We ran HISS on Fe substituting for Cr in La2Cr2C3 in C2/m (1 in 8) and found that its N(E) within ~0.4 eV of EF is 0.381 states/eV per atom.

When Ga_In in TiAl3-type Pd3In in I4/mmm (1 in every 8 substituted) is calculated with HSE06 hybrid DFT (remark: doubtful: the average over energy may be far from the value at the Fermi level itself, and can even change the other way), the N(E) within ~0.4 eV of EF is 0.286 states/eV per atom.

When Au_Mo in VMoO5 in P4/n (1 in every 4 substituted) is calculated with OFR2, the N(E) within ~0.4 eV of EF is 0.077 states/eV per atom, the near-EF spin polarization is -5.37 %, the total magnetic moment per cell is 1 Bohr magnetons and the max. atomic spin moment ms is 0.474 Bohr magnetons.

When Pt_Ni in HfTiNi4 in F-43m (1 in every 16 substituted) is calculated with BEEF-vdW, the N(E) within ~0.4 eV of EF is 1.163 states/eV per atom.